bare MgO(100), recoil ejection of O from the surface, kick 25° from the outward normal at a random open azimuth to the O atom, which has 5 O-Mg bonds to the surface and is outermost, 1.41 nm² cell at 0 K, one trajectory after a recoil of 13.17 eV; r2SCAN molecular dynamics; instantaneous restoring force experienced by O at time 5.06 fs 2.39 eV/Å; instantaneous restoring force experienced by O at time 9.69 fs 3.39 eV/Å; instantaneous restoring force experienced by O at time 14.81 fs 3.92 eV/Å; instantaneous restoring force experienced by O at time 20.61 fs 2.93 eV/Å; instantaneous restoring force experienced by O at time 27.19 fs 2.20 eV/Å; instantaneous restoring force experienced by O at time 35.82 fs 1.60 eV/Å
α-cristobalite SiO2(101) at a coverage of 4.9 Cl/nm², recoil ejection of O from the surface, single recoil event of 11.28 eV, O knocked outward at 0° to the surface normal, starting 1.87 Å below the highest atom, 2 O-Si bonds to the substrate, 1.63 nm² supercell at 0 K; r2SCAN molecular dynamics; instantaneous restoring force experienced by O at time 4.75 fs 6.26 eV/Å; instantaneous restoring force experienced by O at time 10.37 fs 8.10 eV/Å; instantaneous restoring force experienced by O at time 18.59 fs 4.10 eV/Å; instantaneous restoring force experienced by O at time 28.8 fs 1.68 eV/Å; instantaneous restoring force experienced by O at time 45.35 fs 0.47 eV/Å; instantaneous restoring force experienced by O at time 66.35 fs 0.33 eV/Å